r²SCAN predicts that CeMgTl intermetallic (P6̄2m) has a formation energy from the elements of -0.41 eV/atom.

r²SCAN gives rhodium palladium platinum germanide (RhPd₂PtGe₂) (Pmc2₁) a real permittivity ε′ at 633 nm of 0.93 and an imaginary permittivity ε″ at 633 nm of 21.

r2SCAN+rVV10 gives CdSnAsP (I212121) an average electron effective mass of 0.05 m0.

r²SCAN gives La₃AuZn₂ intermetallic (P4/mmm) an imaginary part of the interband dielectric function at 3 eV of 7.2 and an imaginary part of the interband dielectric function at 5 eV of 7.9.

r²SCAN gives Y₆Ru₂Cu intermetallic (Immm) a 4d-projected local density of states at the Fermi level per eV per yttrium atom of 0.84, a 4d-projected local density of states at the Fermi level per eV per ruthenium atom of 0.45 and a 3d-projected local density of states at the Fermi level per eV per copper atom of 0.11.

r2SCAN+rVV10 gives TiSe2 (R-3m) a resistivity × MFP, worst axis of 280 ×10⁻¹⁶ Ω m².

r²SCAN gives strontium calcium copper fluoride (SrCaCuF₆) (P3̄1c) a volumetric mass density of 3.64 g/cm3.

r2SCAN+rVV10 gives AgTeCl5 (Cc) a dNN(Te–Cl) of 2.33 Å and a dNN(Ag–Cl) of 2.49 Å.

r²SCAN predicts that Fe3Rh2 (P4/mmm) has a formation energy from the elements of -0.21 eV/atom.

r²SCAN gives Ca₂ClH₃ (P3̄m1) a dNN(Ca–H) of 2.23 Å, a shortest H–H bond length of 2.44 Å and a dNN(Ca–Cl) of 2.99 Å.

r²SCAN predicts that yttrium gallium germanide (Y₄Ga₁₂Ge) (Im3̄m) has an average Bader volume per Y atom of 16.2 Å3, an average Bader volume per Ga atom of 20.3 Å3 and an average Bader volume per Ge atom of 21.8 Å3.

r2SCAN+U shifted to the HSE06 gap predicts that Ca2TbUO6 (R3) has a refractive index for 589 nm light polarised normal to the c axis of 1.97 and a refractive index along the c axis at 589 nm of 1.95.